With DFT-r2SCAN, we obtain for carbon in an interstitial position in tantalum diboride in P6/mmm, No. 191 (carbon in its most stable position, adjacent to 2 B, with off-site displacement of host B) (remark: the real crystal is probably full of vacancies, unlike this ideal one) a vibrational energy ħω of C in the fixed host (lowest of three modes) of 59 meV, a vibrational energy ħω of C in the fixed host (middle of three modes) of 60 meV and a vibrational energy ħω of C in the fixed host (highest of three modes) of 169 meV. With DFT-r2SCAN, we obtain for interstitial carbon (C_i) diffusion in tungsten silicide in I4/mmm, No. 139 (rate-limiting saddle for diffusion confined to the (001) plane, C bonded to 2 Si and 2 W, with host Si atoms pushed off their ideal sites) a vibrational energy ħω of C in the fixed host (lower of two modes across the path) of 66 meV and a vibrational energy ħω of C in the fixed host (higher of two modes across the path) of 113 meV.